First-principles data

α-cristobalite SiO2(101) with OSiMe3 and OH coverages of 2.4 and 2.4 nm⁻², Ga atom (bonded to 3 C, and to O of the surface) of intact adsorbed GaMe3, at a coverage of 0.61/nm²
functional: r2SCAN+rVV10
remark: one of several forms of this termination
shortest Ga–C bond length: 1.96 Å
distance from Ga to its farthest bonded C neighbor: 1.98 Å
gallium–oxygen bond distance to the surface: 2.24 Å
z − z(top heavy atom of the adsorbate-free surface): -1.4 Å

conversion of adsorbed CH3CH2C(O)CHCHCHCHCH and adsorbed oxygen into adsorbed CH3CH2C(O)CHCHCCHCH and adsorbed OH on Mo(110)
functional: harmonic transition-state theory on RPBE//rev-vdW-DF2
log10 of the site-normalized forward rate constant in s⁻¹ at unit coverages, 200 °C: -2.4
log10 of the site-normalized forward rate constant in s⁻¹ at unit coverages, 300 °C: 0.3
log10 of the site-normalized forward rate constant in s⁻¹ at unit coverages, 400 °C: 2.2
log10 of the reverse reaction rate per site in s⁻¹ at unit coverages and 300 °C: 6.5